DFT results

an N vacancy with added H near the interface of Si3N4 on the polar faces of GaN, 3.9 Å into the GaN from interface 1, the Ga face, (0001), of GaN against Si3N4
functional: HSE
remark: one site in one model; shallow levels aren't counted; the passivant doesn't stay bonded at the defect
charge state with minimum formation energy at the GaN VBM: 2 e
equilibrium charge state with EF at the conduction band edge of GaN: 0.00 e